According to GGA-PBEsol, orthorhombic Zn₂HgS₃(010) in Cmc2₁ (10.2 Å thick) has an E_surf of 0.44 J m-2. At the optPBE-vdW level, orthorhombic ordered Cd₀.₂Zn₀.₈S₀.₆Te₀.₄(100) in Imm2 (8.1 Å thick) (remark: doubtful: it includes the strain energy of another functional's geometry) shows an E_surf of 0.37 J m-2. At the r²SCAN+SOC level, rhombohedral ZnIrSr₂(112̄0) in R3m (19.5 Å thick) (remark: doubtful: it includes the strain energy of another functional's geometry) shows an E_surf of 0.75 J m-2. At the r²SCAN+SOC level, the (101) surface of CaRhSi in P4/nmm (14.0 Å film) shows an E_surf of 1.27 J m-2. According to r²SCAN, monoclinic lead titanium oxide(010) in C2/m (7.6 Å thick) has an E_surf of 0.55 J m-2. According to GGA-PBEsol, orthorhombic Cu₃AgRu₂(010) in Amm2 (3.8 Å thick) has an E_surf of 2.00 J m-2. According to r²SCAN, tetragonal Al₃CuCo₂(110) in P4/mmm (6.0 Å thick) has an E_surf of 1.89 J m-2. At the LDA level, monoclinic Hg₂Rb₄O(010) in C2/m (8.5 Å thick) (remark: doubtful: it includes the strain energy of another functional's geometry) shows an E_surf of 0.21 J m-2. At the HSE level, rhombohedral AgSr₂O₂Br(112̄0) in R3̄m (4.0 Å thick) shows an E_surf of 0.53 J m-2. According to GAM, tetragonal ordered SrSe₀.₈Te₀.₂(100) in I4/m (19.9 Å thick) (remark: doubtful: it includes the strain energy of another functional's geometry) has an E_surf of 0.44 J m-2. At the PET-OMat-S (machine-learned potential) level, monoclinic Ga₄In₅Zn(100) in C2/m (8.4 Å thick) shows an E_surf of 0.30 J m-2. At the HSE level, trigonal TaHfCN(112̄0) in P3m1 (7.7 Å thick) (remark: doubtful: it includes the strain energy of another functional's geometry) shows an E_surf of 3.33 J m-2. According to HISS, the (100) surface of In4PAs2Sb in I-42m (6.1 Å film) (remark: doubtful: it includes the strain energy of another functional's geometry) has an E_surf of 0.88 J m-2. At the HSE level, rhombohedral ordered MgSe₀.₅Te₀.₅(112̄0) in R3m (19.7 Å thick) shows an E_surf of 0.35 J m-2. At the r²SCAN level, cubic In₂Ir(110) in Fm3̄m (8.9 Å thick) shows an E_surf of 1.08 J m-2. At the optPBE-vdW level, hexagonal SnNiY(101̄0) in P6̄2m (12.5 Å thick) (remark: doubtful: it includes the strain energy of another functional's geometry) shows an E_surf of 1.42 J m-2.